Simulation summary

When Ga$_4$Cu$_4$MgSc$_3$Li$_3$ (#160) is calculated with GGA-PBEsol, the formation energy is -0.4 eV/atom. We ran r2SCAN+rVV10 on ScTi3Sb4 (P-3m1) and found that its formation energy is -0.7 eV/atom. We ran HSE on molybdenum pentoxide (Mo$_2$O$_5$) (#2) and found that its formation energy is -1.9 eV/atom. We ran r2SCAN+rVV10 on AuSbO$_2$ (#15) and found that its formation energy is -0.8 eV/atom. When Mn$_8$Ca$_5$Sr$_3$O$_{24}$ (#6) is calculated with r²SCAN, the formation energy is -2.6 eV/atom. When IrFeV$_2$ (#115) is calculated with r²SCAN, the formation energy is -0.4 eV/atom. We ran r2SCAN+rVV10 on ScPtAs (F-43m) and found that its formation energy is -1.2 eV/atom. We ran r2SCAN+rVV10 on HfFeNS$_2$ (#156) and found that its formation energy is -1.2 eV/atom. When BaInAlSi (Pmn21) is calculated with r²SCAN, the formation energy is -0.4 eV/atom. We ran r²SCAN on InSc$_3$N$_4$ (#221) and found that its formation energy is -1.6 eV/atom. When TaZnN$_2$ (#59) is calculated with r²SCAN, the formation energy is -0.7 eV/atom. We ran HSE on Cu$_3$GeO$_4$ (#12) and found that its formation energy is -1.0 eV/atom. We ran r²SCAN on PdOsLu (#156) and found that its formation energy is -0.6 eV/atom. We ran r2SCAN+U on Al$_2$Ni$_2$O$_5$ (#51) and found that its formation energy is -2.4 eV/atom. When Ba2InF7 (Pna21) is calculated with r²SCAN, the formation energy is -3.7 eV/atom. When Cu4SnO4 (Immm) is calculated with r2SCAN+rVV10, the formation energy is -0.9 eV/atom.